Simulation summary

With RPBE-D3//r²SCAN+rVV10, we obtain for clean alpha-phase Al2O3(0001) substrate after H2Se adsorption (coverage 0.73 per nm², reacted: split into SeH (on Al) and H (on O), 1 Se-H bond opened) (remark: not checked against measurements; other products may be lower) a ΔE_ads, reactive, from the gas phase (exothermic < 0) of -1.65 eV.
With rev-vdW-DF2//r²SCAN+rVV10, we obtain for N2O adsorbed on Si(110), with one H on each top Si atom (coverage 0.80 per nm², reacted: split into N2 (unbound) and O (on Si), 1 N-O bond opened) (remark: not checked against measurements; other products may be lower) a ΔE_ads, reactive, from the gas phase (exothermic < 0) of -3.69 eV.
With ωB97M-V//r²SCAN+rVV10, we obtain for MeSO3H adsorbed on dried amorphous SiO2, with strained, exposed Si and 1.4 free OH per nm² (coverage 0.69 per nm², reacted: split into CH3SO3 (on Si) and H (on O), 1 O-H bond opened) (remark: the same calculation in r2SCAN+rVV10 missed its lab check; one small patch, and a learned potential made the glass; the surface is metastable, as it has a lower form; other products may be lower) a ΔE_ads, reactive, from the gas phase (exothermic < 0) of -3.05 eV.
With ωB97M-V//r²SCAN+rVV10, we obtain for atomic O adsorbed on β-Si3N4(0001) with 6.0 Cl and 6.0 NH per nm² (coverage 0.67 per nm², reacted: OCl (with Cl from the surface, on Si)) (remark: not checked against measurements; other products may be lower) a ΔE_ads, reactive, from the gas phase (exothermic < 0) of -2.73 eV.
Calculations on CH2 adsorbed on the hydroxylated monoclinic HfO2 (-111) surface (2.3 terminal OH/nm² and 2.3 bridging OH/nm²) (coverage 0.76 per nm², reacted: CH3 (with H from the surface, on O)) with RPBE-D3//r²SCAN+rVV10 (remark: not checked against measurements; other products may be lower) yield a ΔE_ads, reactive, from the gas phase (exothermic < 0) of -3.85 eV.
With rev-vdW-DF2, we obtain for RuO4 on clean Ru(0001) (coverage 0.99 per nm², reacted: split into RuO2 (on Ru) and 2 × O (on Ru), 2 Ru-O bonds opened) (remark: the same calculation in r2SCAN+rVV10 missed its lab check; other products may be lower) a ΔE_ads, reactive, from the gas phase (exothermic < 0) of -5.96 eV.
Calculations on SiCl4 adsorbed on GaN(10-10), with one F on each top Ga and one H on each top N (coverage 1.01 per nm², reacted: split into SiFCl3 (with F from the surface, unbound) and Cl (on Ga), 1 Si-Cl bond opened) with r²SCAN+rVV10 (remark: not checked against measurements; other products may be lower) yield a ΔE_ads, reactive, from the gas phase (exothermic < 0) of -1.43 eV.
With RPBE-D3//r²SCAN+rVV10, we obtain for MoO2Cl2(ads) on Si0.5Ge0.5(100)-(2×1)-Cl, with two Cl per dimer, one on each atom (coverage 0.82 per nm², reacted: MoO2Cl3 (with Cl from the surface, on Si)) (remark: not checked against measurements; one random arrangement of the alloy; other products may be lower) a ΔE_ads, reactive, from the gas phase (exothermic < 0) of -0.20 eV.
Calculations on SF4/anatase-TiO2(101), clean surface (coverage 0.86 per nm², reacted: split into SF3 (on O) and F (on Ti), 1 S-F bond opened) with r²SCAN+rVV10 (remark: not checked against measurements) yield a ΔE_ads, reactive, from the gas phase (exothermic < 0) of -1.17 eV.